Computed values

- Au₂SnSb₂ in R3̄m: SOGGA11 density of states within about 0.4 eV of the Fermi level 0.479 states/eV per atom
- HfZrC(112̄0) in P3m1, 4.9 Å film: r2SCAN+SOC (remark: doubtful: it includes the strain energy of another functional's geometry) surface energy 2.48 J/m2